GW (G0W0@PBE) gives Li3CsS2 (P-3m1) a calculated energy band gap of 4.48 eV.